Simulation summary

| Crystal | Case | Functional | Remark | Isotropic hyperfine parameter a(⁶⁹Ga) [MHz] | ⁶⁹Ga anisotropic hyperfine parameter b (A∥ = a + 2b) [MHz] |
|---|---|---|---|---|---|
| GaN | Au_{i} defect, charge +2, spin 1/2, about Cs symmetry, nucleus: Ga with 4 N at 1.94 to 1.96 Å, 3.24 Å from the atom with the most spin | DD-PBE0 on HSE06 geometries | the isotropic part lacks core polarization | -5.82 | 0.41 |